[r2SCAN meta-GGA] Ag2Ga3 (space group P-3m1): calculated energy band gap = 0.00 eV
[HSE06@PBE] rutile SnO2 (space group P42/mnm), -2.4% biaxial strain in the (001) plane: calculated energy band gap = 2.95 eV [observed: unstrained SnO2 (rutile, P42/mnm): band gap 3.7 eV]